Computed values

crystal & symmetry & theory & states at the Fermi level [per eV per atom] \\
\hline
TiTaRh$_{2}$ & No. 123 & r²SCAN & 0.81 \\
La2MgCoSb & P4/mmm & r²SCAN+rVV10 & 0.42 \\